Calculations on Heusler LiPd₂Ge with PBEsol yield a C44 of 75.14 GPa and a Poisson's ratio (Hill) of 0.414.
Calculations on TiSi3Ge4 [P-43m] with PBE yield a C44 of 25.93 GPa, a Poisson's ratio (Hill) of 0.342, a longitudinal sound speed in the polycrystalline material of 5.096 km/s, a transverse acoustic velocity vT in polycrystalline form of 2.495 km/s and a Debye temperature (elastic) of 292.4 K.
With PET-MAD-S 1.6 (machine-learned potential), we obtain for LiPb [P4/mmm] a C44 of 11.33 GPa, a Poisson's ratio (Hill) of 0.368, a longitudinal sound speed in the polycrystalline material of 2.484 km/s, a transverse acoustic velocity vT in polycrystalline form of 1.136 km/s and a Debye temperature (elastic) of 135.5 K.
Calculations on InGaBSb₃ [P3m1] with PET-OMAD-S (machine-learned potential) yield a C44 of 22.99 GPa, a Poisson's ratio (Hill) of 0.303, a Vickers hardness (empirical model) of 3.744 GPa, a longitudinal sound speed in the polycrystalline material of 3.865 km/s, a transverse acoustic velocity vT in polycrystalline form of 2.056 km/s and a Debye temperature (elastic) of 229.5 K.
Calculations on La₂NiAlO₆ [P4/mmm] with PET-OMat-S (machine-learned potential) yield a C44 of 104.0 GPa, a Poisson's ratio (Hill) of 0.267, a longitudinal sound speed in the polycrystalline material of 6.657 km/s, a transverse acoustic velocity vT in polycrystalline form of 3.754 km/s and a Debye temperature (elastic) of 553.9 K.
With MACE-MPA-0 (machine-learned potential), we obtain for TiNbRu₂ [P4/mmm] a C44 of 63.34 GPa, a Poisson's ratio (Hill) of 0.392, a longitudinal sound speed in the polycrystalline material of 5.379 km/s, a transverse acoustic velocity vT in polycrystalline form of 2.271 km/s and a Debye temperature (elastic) of 307.9 K.
Calculations on CdZnSe₂ [P3m1] with Stillinger-Weber (force field) yield a C44 of 24.35 GPa.
With MACE-MPA-0 (machine-learned potential), we obtain for LaYH₆O₆ [P6̄] (remark: doubtful: the cell is unstable against strain in DFT) a C44 of 2.27 GPa and a Poisson's ratio (Hill) of 0.417.
With PET-OMat-S (machine-learned potential), we obtain for Co₃PdSi₄ [R3] a C44 of 77.34 GPa, a Poisson's ratio (Hill) of 0.318, a longitudinal sound speed in the polycrystalline material of 6.640 km/s, a transverse acoustic velocity vT in polycrystalline form of 3.432 km/s and a Debye temperature (elastic) of 504.0 K.
Calculations on Mg2GeSiO6 [R3] with SevenNet-0+D3(BJ) (machine-learned potential) yield a C44 of 83.17 GPa, a Poisson's ratio (Hill) of 0.265, a longitudinal sound speed in the polycrystalline material of 8.480 km/s, a transverse acoustic velocity vT in polycrystalline form of 4.795 km/s and a Debye temperature (elastic) of 753.1 K.
Calculations on MgCd₄S₄Se [R3m] with PET-OMat-S (machine-learned potential) yield a C44 of 14.98 GPa, a Poisson's ratio (Hill) of 0.350, a longitudinal sound speed in the polycrystalline material of 4.151 km/s, a transverse acoustic velocity vT in polycrystalline form of 1.995 km/s and a Debye temperature (elastic) of 224.6 K.
Calculations on Al₆PAs₅ [P3m1] with MACE-MPA-0 (machine-learned potential) yield a C44 of 30.14 GPa.
With PET-OMAD-S (machine-learned potential), we obtain for HfZr2TaN4 [P3m1] a C44 of 134.3 GPa, a Poisson's ratio (Hill) of 0.258, a longitudinal sound speed in the polycrystalline material of 6.368 km/s, a transverse acoustic velocity vT in polycrystalline form of 3.636 km/s and a Debye temperature (elastic) of 536.5 K.
With AM05, we obtain for B32 LiAl a C44 of 61.27 GPa, a Poisson's ratio (Hill) of 0.209, a longitudinal sound speed in the polycrystalline material of 7.727 km/s, a transverse acoustic velocity vT in polycrystalline form of 4.685 km/s and a Debye temperature (elastic) of 613.8 K.
Calculations on InSbNAs [P3m1] with LDA yield a C44 of 25.33 GPa, a Poisson's ratio (Hill) of 0.365, a longitudinal sound speed in the polycrystalline material of 4.152 km/s, a transverse acoustic velocity vT in polycrystalline form of 1.914 km/s and a Debye temperature (elastic) of 228.8 K.
With PET-OMAD-S (machine-learned potential), we obtain for In₃Ga₄As₇ [R3m] a C44 of 25.61 GPa.